DFT results

Compound & Case & Theory & Remark & Result \\
\hline
CH4 adsorbed on Al/Ni-terminated NiAl(110) precovered with 5.3 CH3 per nm² & 0.94 nm² cell & rev-vdW-DF2 & - & C-H bond length of the adsorbed species 1.10 angstrom \\
adsorbed CH$_4$ on Mo(110) & - & rev-vdW-DF2 & - & C-H bond length of the adsorbed species 1.10 angstrom \\
CH$_3$F on tetragonal MoSi$_2$(112) with Si termination & - & rev-vdW-DF2 & - & C-H bond length of the adsorbed species 1.10 angstrom; C-F bond length of the adsorbed species 1.41 angstrom \\
CH$_2$CHCH$_2$ on Co/Si-terminated CoSi(100) with 8.5 preadsorbed SiCl per nm² & surface cell area 1.17 nm² & rev-vdW-DF2 & the program warned about an electronic state; an adsorbed state may be short-lived; the search may have missed a lower arrangement of the layer & C-H bond length of the adsorbed species 1.09 angstrom; C-C bond length of the adsorbed species 1.38 angstrom \\
SiCl$_3$CH$_3$(ads) on NiSi$_2$(111) with Si termination & - & rev-vdW-DF2 & - & C-H bond length of the adsorbed species 1.10 angstrom; C-Si bond length of the adsorbed species 1.85 angstrom; longest Si-Cl bond length in the adsorbate 2.06 angstrom \\
SiCl3CH3 adsorbed on Si-terminated ZrSi2(021) (axes c < a < b) & - & rev-vdW-DF2 & - & C-H bond length of the adsorbed species 1.10 angstrom; C-Si bond length of the adsorbed species 1.85 angstrom; longest Si-Cl bond length in the adsorbate 2.06 angstrom \\
adsorbed CH$_3$F on Ru(0001) & - & rev-vdW-DF2 & - & C-H bond length of the adsorbed species 1.10 angstrom; C-F bond length of the adsorbed species 1.42 angstrom \\
SiCl$_3$CH$_3$(ads) on Si-terminated TiSi$_2$(111), C54 phase & - & rev-vdW-DF2 & - & C-H bond length of the adsorbed species 1.10 angstrom; C-Si bond length of the adsorbed species 1.85 angstrom; longest Si-Cl bond length in the adsorbate 2.06 angstrom \\